Simulation summary

* PbCd₅S₂Se₄ (Cm): DFT-LDA (remark: doubtful: it includes the strain energy of another functional's geometry) energy of formation -0.5 eV per atom
* HfZrV2Si4 (Pm): GGA-PBEsol energy of formation -0.7 eV per atom
* LiCaPb₂ (F4̄3m): GGA-PBEsol energy of formation -0.3 eV per atom
* La₂SbO₂ (I4/mmm): GGA-PBEsol energy of formation -2.8 eV per atom
* Sc₃Ga₂AlN₆ (Cm): SevenNet-l3i5+D3(BJ) (machine-learned potential) energy of formation -1.3 eV per atom
* SnW₃Se₆Te₂ (Pm): PBE+D3(BJ) energy of formation -0.2 eV per atom
* NiAg₃ (Pmm2): PET-OMat-S (machine-learned potential) energy of formation 0.2 eV per atom
* ScInS3 (Cm): MACE-MPA-0 (machine-learned potential) energy of formation -1.2 eV per atom
* Co₃Ni₄Ge₄ (P3m1): DFT-LDA energy of formation -0.3 eV per atom
* CoSi (Pnma): MACE-MPA-0 (machine-learned potential) energy of formation -0.5 eV per atom [observed: CoSi (FeSi type, P213): formation enthalpy = -24 kcal/mol, or -0.52 eV/atom]
* Cs₂Zn₃ZrF₁₂ (R3̄m): SevenNet-l3i5 (machine-learned potential) energy of formation -2.9 eV per atom
* Dy3Ir2Ni3 (P63/mmc): GGA-PBE energy of formation -0.5 eV per atom
* Bi₂Mn₄O₁₁ (C2/m): PBE+U energy of formation -1.7 eV per atom
* CrMn₂GaN (P4/mmm): PET-OMat-S (machine-learned potential) energy of formation -0.3 eV per atom
* Ca₂HfSnO₆ (Pmm2): RPBE (remark: doubtful: it includes the strain energy of another functional's geometry) energy of formation -2.5 eV per atom
* Ba₂SrSn₃O₉ (Cmmm): r²SCAN energy of formation -2.5 eV per atom
* LaAgNi (P6̄m2): r²SCAN (remark: doubtful: it includes the strain energy of another functional's geometry) energy of formation -0.2 eV per atom
* Mg₂ZrTiO₆ (P4/mmm): GGA-PBEsol (remark: doubtful: it includes the strain energy of another functional's geometry) energy of formation -2.6 eV per atom
* ScInN₂ (R3̄m): SevenNet-l3i5 (machine-learned potential) energy of formation -0.8 eV per atom
* ZrMoN₂ (P6̄m2): PET-OMAD-S (machine-learned potential) energy of formation -1.1 eV per atom
* SrNi2As2 (I4/mmm): SevenNet-0 (machine-learned potential) energy of formation -0.7 eV per atom
* ZnTiCl₆ (R3̄): DFT-LDA energy of formation -1.6 eV per atom
* GaBN2 (P3m1): DFT-LDA energy of formation -0.7 eV per atom
* BiSbO₃ (R3̄): MACE-MPA-0 (machine-learned potential) energy of formation -1.4 eV per atom
* TiReS₂Se₂ (Pm): DFT-LDA (remark: doubtful: it includes the strain energy of another functional's geometry) energy of formation -0.8 eV per atom
* NaLaMn₂O₆ (P4/mmm): GGA-PBEsol (remark: not the ground state) energy of formation -2.3 eV per atom
* CdSn₂ZnO₄ (P4mm): DFT-LDA (remark: doubtful: it includes the strain energy of another functional's geometry) energy of formation -1.3 eV per atom
* Ba₂LaTaO₆ (P4/mmm): GGA-PBEsol energy of formation -2.9 eV per atom
* Nb₄Ta₂C₃ (C2/m): PET-OMAD-S (machine-learned potential) energy of formation -0.6 eV per atom
* WReSe3Te (P3m1): r²SCAN (remark: doubtful: it includes the strain energy of another functional's geometry) energy of formation -0.2 eV per atom
* Cs₄HfGeCl₁₂ (R3̄m): PET-OMat-S (machine-learned potential) energy of formation -1.9 eV per atom
* Si5C7 (Amm2): DFT-LDA (remark: doubtful: it includes the strain energy of another functional's geometry) energy of formation 0.7 eV per atom